Calculated properties

formula; space group; system; method; remark; surface energy [J/m²]
IrPt; R-3m; (0001) surface; r2SCAN+D4; -; 1.79
HfIn₄C₄ (0001) surface; P3̄m1, No. 164; -; DFT-r2SCAN; -; 0.37
Mg₂Pd₅Sn (100) surface; Pbam, No. 55; -; DFT-r2SCAN; -; 1.46
Zr3Al2O; P4132; (110) surface; DFT-r2SCAN; -; 1.86
HfAsSe (011) surface; Immm, No. 71; -; DFT-r2SCAN; -; 0.50
Tl2SnO3; Pnma; (101) surface; DFT-r2SCAN; -; 0.25
LuAlO₃ perovskite (120) surface; -; -; DFT-r2SCAN; -; 1.91
CsMo₆Se₇ (112̄0) surface; R3̄, No. 148; -; DFT-r2SCAN; -; 0.27
DyV₂Fe₁₀ (010) surface; Immm, No. 71; -; DFT-r2SCAN; -; 2.26
CaNbO₄ (304̄) surface; P2₁/c, No. 14; -; DFT-r2SCAN; -; 0.94
La3Al5O12; Ia-3d; (110) surface; DFT-r2SCAN; may be polar; 1.80
CuNbO3; R3c; (10-10) surface; r2SCAN+U; -; 0.79
BaAg₂F₄ (112) surface; I4₁/a, No. 88; -; DFT-r2SCAN; -; 0.40
Ti₃Co₄Zn (101̄0) surface; R3̄m, No. 166; -; DFT-r2SCAN; -; 2.67
Th₅BS₄ (001) surface; I4/m, No. 87; -; DFT-r2SCAN; -; 0.94
Lu₂ZnS₄ (001) surface; Pnma, No. 62; -; DFT-r2SCAN; -; 0.78